| Compound | System | Functional | Mean carbon-cobalt bond length to the surface [Å] | Mean nitrogen-cobalt bond length to the surface [Å] | Mean q_B of the largest adsorbed fragment of each molecule [e] | Change in the surface-normal dipole moment per cell compared with the uninhibited surface, positive if its positive end is on the vacuum side [e Å] |
|---|---|---|---|---|---|---|
| bare (0001) face of cobalt | inhibitor layer of (dimethylamino)trimethylsilane (bound by SiMe3(NMe2) → SiC5H14N* + ½ H2), A = 1.47 nm², θ = 0.7 molecules nm⁻² | r2SCAN+rVV10 | 2.20 | 2.07 | -0.28 | 0.91 |